DFT results

[DFT-r2SCAN] monoclinic SnIn5 [No. 12]: Re ε_r at 633 nm wavelength = -35, imaginary permittivity ε″ at 633 nm = 30
[DFT-r2SCAN] monoclinic Cu4P3O12 [No. 15]: density of states at the Fermi level = 0.24 per eV per atom
[DFT-r2SCAN] tetragonal Ga3Pd4YSr2 [No. 115]: theoretical band-gap energy = 0.00 eV
[DFT-r2SCAN] gamma-Sb2O3: average QTAIM charge of Sb = 1.96 e, average QTAIM charge of O = -1.30 e
[DFT-r2SCAN] hexagonal Al3AuMg3Si2 [No. 189]: cell volume per atom = 17.5 Å^3/atom
[DFT-r2SCAN] CuHgPO4 [C2/m]: magnetic moment per atom = 0.00 μ_B/atom
[r2SCAN+rVV10 shifted to the HSE06 gap] monoclinic VFeSe2 [No. 14]: index of refraction at 13° to the a-axis for a wavelength of 589 nm = 3.39, refractive index at 15° from [001] at a wavelength of 589 nm = 4.27, refractive index along the b axis at 589 nm = 3.82
[DFT-r2SCAN] orthorhombic NiSbF [No. 31]: elastic tensor component C11 = 91.6 GPa, elastic tensor component C12 = 43.9 GPa, elastic tensor component C13 = 45.4 GPa, elastic tensor component C22 = 106 GPa, elastic tensor component C23 = 42.8 GPa, elastic tensor component C33 = 69.8 GPa
[DFT-r2SCAN] La(OH)2I [P21/m]: mean La Bader volume = 19.3 Å3, mean O Bader volume = 14.6 Å3, mean H Bader volume = 2.6 Å3, mean I Bader volume = 41.1 Å3
[r2SCAN+rVV10] trigonal ordered Hf0.2Ti0.8Se2 [No. 164]: shear elastic modulus = 25.1 GPa, Young's modulus of elasticity = 61.2 GPa, ν = 0.22, density = 5.66 g/cm3, modulus of hydrostatic compression = 30.4 GPa, universal anisotropy index A^U = 2.7
[r2SCAN+rVV10] monoclinic C28H26N2O4Ti [No. 5]: average QTAIM charge of N = -1.55 e, average QTAIM charge of H = 0.07 e, average QTAIM charge of Ti = 1.95 e, average QTAIM charge of C = 0.15 e, average QTAIM charge of O = -1.20 e
[r2SCAN shifted to the HSE06 gap + SOC] trigonal Bi4La2O9 [No. 165]: ordinary refractive index at 589 nm = 2.52, real part of the refractive index for E ∥ c at 589 nm = 2.44